Within DFT (PBE), corundum-type In2O3 (0001) (19.3 Å thick film) is found to have a valence band maximum below the vacuum level of 6.34 eV. In experiments on In2O3 (Ia-3), the ionisation energy is 8.15 eV.

Within HSE06@PBE, a (11-20) film of LiInS2 (approximately 8 Å thick, indexed in the unit cell of the ordered structure) is found to have a valence band maximum below the vacuum level of 7.08 eV.

Within DFT (LDA), Si3Ge2Sn (11-20) [P3m1, no. 156] (H-terminated 4.1 Å slab) is found to have a valence band maximum below the vacuum level of 4.98 eV.

Within PW91, the (11-20) surface of KNaI2 [R-3m] (7.1 Å film) is found to have a valence band maximum below the vacuum level of 4.94 eV.

The (010) surface of Li2VO3 [Cc] (4.2 Å film) was studied in DFT (PBE), where its valence band maximum below the vacuum level equals 2.89 eV.

Within PBE+D3(BJ), a sheet of W2SSe3 [C2/m, no. 12] (1-layer-thick film) (remark: doubtful) is found to have a valence band maximum below the vacuum level of 5.03 eV.

t-Te (0001) (6.0 Å thick film) was studied in PBEsol+D3, where its valence band maximum below the vacuum level equals 5.48 eV. Experiment gives Te (P3121) an ionisation energy of 4.9 eV (sum of gap and electron affinity).

Within DFT (PBE), half-Heusler ScNiSb (110) (4.3 Å thick film) is found to have a valence band maximum below the vacuum level of 3.84 eV.

A sheet of GaSe [C2/m, no. 12] (3-layer stack) was studied in DFT (LDA), where its valence band maximum below the vacuum level equals 5.13 eV. When GaSe (phase not stated) is measured, the ionisation energy is 5.4 eV.

A sheet of WSe2 was studied in DFT (LDA), where its valence band maximum below the vacuum level equals 5.37 eV.

A (11-20) film of CaAl2Si2 (approximately 8 Å thick, with Sr on the outermost Ca sites) was studied in DFT (PBE), where its valence band maximum below the vacuum level equals 3.47 eV.

Ta2O5 (010) [Pmmn, no. 59] (6.5 Å thick film) was studied in DFT (PBEsol), where its valence band maximum below the vacuum level equals 5.65 eV.